r2SCAN predicts that dititanium carbide (Ti2C) (space group Fd-3m, No. 227) has an area-averaged γ of the equilibrium crystal shape (ECS) of 2.19 J m-2, a dominant facet family's share of the equilibrium crystal shape (ECS) area of 69 %, a flatness of the crystal's equilibrium form of 1, a particle elongation (Gibbs–Wulff construction) of 1, a sphericity of the Wulff shape of 0.90 and an energy of formation of a 5 nm nanocrystal of -0.504 eV per atom.

r2SCAN predicts that La2N3Ti (space group C2/c, No. 15) has an average volume per atom of 16 A^3/atom.